First-principles data

| Formula | System | Functional | Remark | Kinetic energy of the reflected Ar [eV] | Share of its energy that the reflected Ar keeps [%] | Exit angle of the reflected Ar (from the normal) [degrees] | Scattering angle of the reflected Ar (from its incident direction) [degrees] |
|---|---|---|---|---|---|---|---|
| bare Mo(110) slab | one impact of a neutral 50 eV Ar atom, at normal incidence, lateral offsets 0.87 Å from Mo at the top and 0.84 Å from Mo 2.1 Å down from the top, surface at 0 K | r2SCAN molecular dynamics | one trajectory, not a mean | 7.88 | 15.8 | 13 | 167 |